DFT results

When gaseous ZnCl2(C2H4) (name: dichloro(ethylene)zinc) is calculated with binary-encounter-Bethe (BEB) theory on Hartree-Fock orbitals with an ωB97M-V threshold (remark: not checked against measurements), the maximum total EI cross section is 13.5 Å² and the electron impact energy at maximum σ_ion is 75 eV.
When the reaction Ru(cymene)* + O* → Ru* + cyclo[C(CH(CH3)2)CHCHC(CH3)(O)CHCH]* on Ru(10-11) (cymene: p-cymene) is calculated with optB88-vdW//rev-vdW-DF2 (remark: this method puts whole depositions too far uphill), the surface reaction energy ΔE, each adsorbate in its own cell is 0.99 eV.
We ran detailed balance with unit sticking on rev-vdW-DF2 on cyclo-C(CHCH3)CHCHCHCH adsorbed on the Ni/Si-terminated NiSi(111) surface (remark: this method missed its lab check on binding energies) and found that its log10(kd/s⁻¹) for desorption at 200 °C is -5.8, its log10(kd/s⁻¹) for desorption at 300 °C is -1.5 and its log10(kd/s⁻¹) for desorption at 400 °C is 1.5.
When aqueous [HfCl4(H2O)2] (octahedral, singlet) is calculated with ωB97M-V/SMD//B3LYP-D4 with 12 explicit outer waters, the total IAO charge of the explicit outer hydration shell is 0.38 e.
We ran HSE06 ΔSCF on r2SCAN+rVV10 geometries on an F atom (bonded to Si; F-Si 1.69 Å; one of 3 alike) of intact adsorbed SiF4 on amorphous Al2O3 with 7.2 OH groups/nm² (adsorbed at a surface density of 0.90 × 10¹⁴ per cm²) (remark: not checked against measurements; one small patch, and a learned potential made the glass; the surface is metastable, as it has a lower form; a bond of the surface opens) and found that its F 1s core-level shift (CLS) from the line of F bound to Si in gas-phase SiF4 is -3.49 eV.
When a threefold-coordinated Si atom with one dangling bond and three O neighbours, near the interface between SiO2 and Si0.75Ge0.25(110) strained to the Si lattice (4.3 Å into the amorphous SiO2 from interface 2, total charge 0, reaction: Si• + NH3 → Si-NH2 + H) is calculated with r2SCAN + harmonic transition-state theory (remark: one path at one site in one model; the bonds that change differ from those named; an end point may not be fully relaxed; the products have a lower arrangement; only H's modes are counted; no tunnelling; not checked against measurements), the deuterium kinetic isotope effect (kH/kD) for the backward reaction at 125 °C is 1.2 and the deuterium kinetic isotope effect (kH/kD) for the backward reaction at 400 °C is 1.3.
When an O atom (in a molecule with no bond to the surface; bonded to H and C; donating an H bond to O) of intact adsorbed hexafluoroacetylacetone (enol) on amorphous SiO2 with 4.1 OH per nm² (coverage 0.69 per nm²) is calculated with HSE06 ΔSCF on r2SCAN+rVV10 geometries (remark: not checked against measurements; one small patch, and a learned potential made the glass; the surface is metastable, as it has a lower form), the core-level O 1s binding-energy shift (relative to O bonded to H and C in gaseous Hhfac) is -0.45 eV.
We ran r2SCAN+rVV10 on Ag(100) slab, initially bare, with Cl surface coverage of 0.8 atoms per square nanometre (1.33 nm² surface cell) (remark: this method missed its lab check on level shifts) and found that its work function is 4.53 eV and its change in surface work function compared with the surface before modification is 0.25 eV.
When a C atom (bonded to 3 H and C; C-C 1.52 Å) of intact adsorbed GaEt3 on clean RuAl(110) (adsorbed at a surface density of 1.00 × 10¹⁴ per cm²) is calculated with r2SCAN ΔSCF on r2SCAN+rVV10 geometries (remark: not checked against measurements; partly dissociated, with a bond stretched by over 18%; at best metastable, as a reacted form is lower), the binding-energy shift of the C 1s photoemission line, vacuum-referenced by adding the adsorbate-free surface's work function, relative to C attached to 3 H and one C in gas-phase GaEt3 is -1.17 eV, the initial-state part of the C 1s shift (relative to C bonded to 3 H and C in gaseous GaEt3, after adding the adsorbate-free surface's work function) is 1.51 eV and the final-state (screening) part of the C 1s shift (relative to C bonded to 3 H and C in gaseous GaEt3, after adding the adsorbate-free surface's work function) is -2.68 eV.
We ran r2SCAN + transition-state theory on interstitial H in amorphous InGaZnO4 (cooling rate of 3 × 10¹² K/s) (sample #8, 168 atoms) (remark: a learned potential made the glass; not checked against measurements) and found that its isotope ratio of diffusion coefficients DH/DD at T = 100 °C is 1.1, its isotope ratio of diffusion coefficients DH/DD at T = 200 °C is 1.1, its isotope ratio of diffusion coefficients DH/DD at T = 300 °C is 1.1 and its isotope ratio of diffusion coefficients DH/DD at T = 400 °C is 1.1.
We ran rev-vdW-DF2 on Al(N(CH3)2)3I adsorbed on the Al-terminated γ-TiAl(110) surface and found that its adsorbate net charge from Bader charge analysis is -1.15 e, its ΔΦ upon adsorption (1 adsorbate per 1.83 nm²) is -0.18 eV and its highest harmonic vibrational frequency of the adsorbate is 3071 1/cm.
When a 3C-SiC crystal (F-43m) with 1.5×10²¹ aluminum atoms per cubic centimeter incorporated on 3.12% of its carbon sites (periodic charge-neutral doping, pristine r2SCAN lattice constants, SOC not included) is calculated with r²SCAN (remark: not checked against measurements), the calculated band gap of the pristine host is 1.720 eV.
We ran harmonic transition-state theory on rev-vdW-DF2 on CHC* dissociation to C2* and H* on the Co/Si-terminated CoSi(100) surface with 13.7 preadsorbed Si atoms per nm² (surface cell area 1.17 nm²) (remark: this method missed its lab check on clean surfaces' barriers) and found that its log10 of the forward rate coefficient in s⁻¹ at 200 °C is -5.2, its log10 of the forward rate coefficient in s⁻¹ at 300 °C is -2.0 and its log10 of the forward rate coefficient in s⁻¹ at 400 °C is 0.3.
When substitutional Zr solute on the Ga site at a coherent (111) twin boundary in GaP [F-43m, cubic] (rotation twin, charge state +1, relative to the same bulk site on the lower-energy side of the polar boundary) is calculated with HSE06 on r2SCAN geometries (VASP) (remark: not checked against measurements; uncertain by about 0.005 eV from the potential step across the fault), the relative energy of the site in a hexagonally stacked layer 1.2 Å from the fault centre towards the anion-terminated face is -0.063 eV and the site energy at 2.0 Å from the fault center toward the cation face (cubic stacking) is -0.073 eV.
We ran HSE06 + Boltzmann transport with a constant mean free path on Nb (r2SCAN-relaxed structure) (remark: the same calculation in r2SCAN missed its lab check) and found that its weak-field ordinary Hall coefficient at 295 K is 0.945 ×10⁻¹⁰ m³/C.
We ran PBE0-D3(BJ)//ωB97X-D3(BJ) on the gas-phase dissociative ionization e⁻ + n-C3F7OCH3 → C2F5⁺ + CH3OCF2 + 2 e⁻ (parent molecule: heptafluoropropyl methyl ether) and found that its thermodynamic energy threshold E_thr at 0 K is 12.93 eV.